At the GGA-PBE level, a neutral Cl vacancy (V(Cl)) in rock-salt muriate of potash (32-atom host supercell, Cl-rich regime) shows an energy of formation of 4.45 eV.
According to GGA-PBE, a neutral S vacancy (V(S)) (next to 2 Re and 1 Ta) in TaReS2Te2 (Imm2) (24-atom simulation cell, with respect to the elemental phases) (remark: doubtful: it includes the strain energy of another functional's geometry) has an energy of formation of 3.72 eV.